Calculated properties

Q: What does HSE06 give for Ac2ZrS5 [Pbam]?
A: The calculated band gap is 1.05 eV.

Task: estimate the HSE06 result for tetragonal CsAgF4 [No. 140].
Answer: calculated band gap 4.07 eV